First-principles data

Crystal	Symmetry	System	Functional	Strain energy per atom [meV atom⁻¹]	Mean in-plane stress σ_∥ (positive = tensile) [GPa]
Ti3GeO8	Cm	+3% biaxial strain in the (100) plane	PET-OMat-S+D3(BJ) (machine-learned potential)	17.32	7.845